Simulation summary

Q: What does r²SCAN give for the substitutional-interstitial Cu-O pair (Cu on the Co site) in Co (No. 225) (108-site supercell)?
A: The d(Cu–O) in the lowest-energy structure found is 3.05 Å.

Q: What does ωB97X-D3(BJ) give for the reactant complex of the gas-phase ligand exchange Cu(hfac)(cod) + AlH3 → CuH(cod) + AlH2(hfac) (singlet; cod: 1,5-cyclooctadiene, hfac: hexafluoroacetylacetonate)?
A: The Cu–O distance (bond broken in the reaction) is 2.13 Å, the MBO(Cu–O) for the bond broken during the reaction is 0.38, the Al–H distance (bond broken in the reaction) is 1.67 Å, the MBO(Al–H) for the bond broken during the reaction is 0.62, the Cu–H separation for the bond created by the reaction is 1.65 Å and the bond order (Mayer) of the Cu–H bond formed on going from reactants to products is 0.37.